Simulation summary

Ca2YAg3 (Cmmm, #65) / r²SCAN / ε2^inter(0.5 eV): 85 / ε2^inter(0.75 eV): 32 / ε2^inter(1 eV): 13 / ε2^inter(1.25 eV): 6.0 / ε2^inter(1.5 eV): 3.9 / ε2^inter(2 eV): 7.8
ZrPdIn5 (P4/mmm, #123) / r²SCAN / ε2^inter(0.5 eV): 71 / ε2^inter(0.75 eV): 35 / ε2^inter(1 eV): 24 / ε2^inter(1.25 eV): 23 / ε2^inter(1.5 eV): 27 / ε2^inter(2 eV): 23
PrNiGa2 (Cmmm, #65) / r²SCAN / ε2^inter(0.5 eV): 39 / ε2^inter(0.75 eV): 30 / ε2^inter(1 eV): 26 / ε2^inter(1.25 eV): 22 / ε2^inter(1.5 eV): 19 / ε2^inter(2 eV): 12
MgPtAg (C2/m, #12) / r²SCAN / ε2^inter(3 eV): 7.6 / ε2^inter(5 eV): 4.8
Bi3In3S8 (R-3m, #166) / r²SCAN+rVV10 / ε2^inter(0.5 eV): 5.7 / ε2^inter(0.75 eV): 4.0 / ε2^inter(1 eV): 1.9 / ε2^inter(1.25 eV): 3.3 / ε2^inter(1.5 eV): 2.8 / ε2^inter(2 eV): 4.1
CaYZn10 (Pmmm) / r²SCAN / ε2^inter(0.5 eV): 85 / ε2^inter(0.75 eV): 34 / ε2^inter(1 eV): 18 / ε2^inter(1.25 eV): 14 / ε2^inter(1.5 eV): 17 / ε2^inter(2 eV): 25
LaPt4Al (Cmmm, #65) / r²SCAN / ε2^inter(3 eV): 9.8 / ε2^inter(5 eV): 7.0
BaRhZn3 (Pm-3m, #221) / r²SCAN / ε2^inter(3 eV): 11 / ε2^inter(5 eV): 5.7
V4SnGeC2 (P-6m2, #187) / r²SCAN / ε2^inter(0.5 eV): 68 / ε2^inter(0.75 eV): 53 / ε2^inter(1 eV): 48 / ε2^inter(1.25 eV): 28 / ε2^inter(1.5 eV): 21 / ε2^inter(2 eV): 18
La2InAl3 (Fmmm, #69) / r²SCAN / ε2^inter(0.5 eV): 13 / ε2^inter(0.75 eV): 11 / ε2^inter(1 eV): 16 / ε2^inter(1.25 eV): 23 / ε2^inter(1.5 eV): 20 / ε2^inter(2 eV): 16
TiMoN (P4/nmm, #129) / r²SCAN / ε2^inter(3 eV): 14 / ε2^inter(5 eV): 13
TaPt5 (Cmmm) / r²SCAN / ε2^inter(3 eV): 24 / ε2^inter(5 eV): 8.0
MgPd6Au5 (Immm, #71) / r²SCAN / ε2^inter(3 eV): 11 / ε2^inter(5 eV): 5.0
MgZrZnGa (Pmmm, #47) / r²SCAN / ε2^inter(3 eV): 17 / ε2^inter(5 eV): 9.6
AgPb2Cl6 (P4_2/mnm, #136) / r²SCAN+rVV10 / ε2^inter(3 eV): 0.63 / ε2^inter(5 eV): 4.3
Cs2InBi2 (C2/m, #12) / r²SCAN+rVV10 / ε2^inter(3 eV): 11 / ε2^inter(5 eV): 5.1
PdAg2Au (P4/mmm, #123) / r²SCAN / ε2^inter(0.5 eV): 16 / ε2^inter(0.75 eV): 16 / ε2^inter(1 eV): 15 / ε2^inter(1.25 eV): 11 / ε2^inter(1.5 eV): 17 / ε2^inter(2 eV): 12
TaPd5Pt2 (Pbam, #55) / r²SCAN / ε2^inter(0.5 eV): 70 / ε2^inter(0.75 eV): 65 / ε2^inter(1 eV): 62 / ε2^inter(1.25 eV): 56 / ε2^inter(1.5 eV): 46 / ε2^inter(2 eV): 32
Sr4Pt2Bi5 (P2/m, #10) / r²SCAN+rVV10 / ε2^inter(0.5 eV): 45 / ε2^inter(0.75 eV): 43 / ε2^inter(1 eV): 27 / ε2^inter(1.25 eV): 20 / ε2^inter(1.5 eV): 17 / ε2^inter(2 eV): 11
CuTi8N4 (C2/m) / r²SCAN / ε2^inter(3 eV): 13 / ε2^inter(5 eV): 9.2
V2FeB2 (P4/mbm) / r²SCAN / ε2^inter(3 eV): 18 / ε2^inter(5 eV): 11
CePu2O4 (Fd-3m, #227) / r²SCAN+U / ε2^inter(0.5 eV): 17 / ε2^inter(0.75 eV): 13 / ε2^inter(1 eV): 6.5 / ε2^inter(1.25 eV): 3.0 / ε2^inter(1.5 eV): 2.5 / ε2^inter(2 eV): 3.9
Ca6Mg5Al (Immm, #71) / r²SCAN / ε2^inter(0.5 eV): 41 / ε2^inter(0.75 eV): 13 / ε2^inter(1 eV): 7.7 / ε2^inter(1.25 eV): 11 / ε2^inter(1.5 eV): 11 / ε2^inter(2 eV): 11
MnNiPtIn (F-43m) / r²SCAN / ε2^inter(0.5 eV): 25 / ε2^inter(0.75 eV): 15 / ε2^inter(1 eV): 9.4 / ε2^inter(1.25 eV): 9.5 / ε2^inter(1.5 eV): 9.6 / ε2^inter(2 eV): 11